crystal, symmetry, method, result
Ag4Cl2IBr, No. 42, GGA-PBEsol, atomic volume 28 Å^3/atom
Cd4SSeTe2, P-4m2, HSE, computed E_gap 1.4 eV
ordered Al0.5Ga0.5, No. 38, MGGAC, density of states within about 0.2 eV of the Fermi energy 0.320 states/eV per atom
NiO2, No. 186, rVV10, atomic volume 10 Å^3/atom